DFT results

Task: estimate the r2SCAN result for LaBiFe2O6 (R32) (remark: doubtful: the cell and its end members may not have kept one structure).
Answer: ΔE_mix vs. R-3c LaFeO3 and R-3c BiFeO3 -1.660 meV per atom